At the r2SCAN+rVV10 level, a 3-atom gold nucleus on the clean InP(110) surface (lowest flat-lying form) shows a shortest Au-Au distance in the cluster of 2.68 Å, a shortest distance to a surface P atom of 2.41 Å, a Q$_{Bader}$ of the cluster of -0.67 e, a net Hirshfeld spin moment of the cluster of 0.2 μB and an E$_{adh}$ (vs. isolated cluster at its as-adsorbed geometry, positive if bound) of 5.74 eV.
According to r2SCAN+rVV10, a 5-atom Au cluster on TiN(111), with a full layer of F in the places of the next N (lowest heaped or upright form) (remark: the heaped form may be barely stable, or a saddle; an idealized termination) has a shortest Au-Au distance in the cluster of 2.57 Å, a shortest distance to a surface F atom of 2.72 Å, a Q$_{Bader}$ of the cluster of -0.07 e, a net Hirshfeld spin moment of the cluster of 0.7 μB and an E$_{adh}$ (vs. isolated cluster at its as-adsorbed geometry, positive if bound) of 0.57 eV.
At the r2SCAN+rVV10 level, an adsorbed Au5 cluster on the basal plane of monolayer 1T-PtSe$_2$ (lowest flat-lying form) (remark: the flat form isn't level) shows a shortest Au-Au distance in the cluster of 2.65 Å, a shortest distance to a surface Se atom of 2.48 Å, a Q$_{Bader}$ of the cluster of -0.13 e, a net Hirshfeld spin moment of the cluster of 0.0 μB and an E$_{adh}$ (vs. isolated cluster at its as-adsorbed geometry, positive if bound) of 3.42 eV.
At the PBEsol level, a 6-atom gold nucleus on the clean RuO$_2$(110) surface (lowest heaped or upright form) (remark: the slab's magnetism may be an artefact) shows a shortest Au-Au distance in the cluster of 2.62 Å, a shortest distance to a surface O atom of 2.05 Å, a Q$_{Bader}$ of the cluster of 0.86 e, a net Hirshfeld spin moment of the cluster of 0.0 μB and an E$_{adh}$ (vs. isolated cluster at its as-adsorbed geometry, positive if bound) of 6.23 eV.